Simulation summary

cubic NaLi₇F₈ [#225] / HSE06 / cell volume per atom: 9 Å^3/atom
orthorhombic Al₃PSe₃ [#31] / r2SCAN / calculated smallest direct band-gap energy Eg,dir: 1.00 eV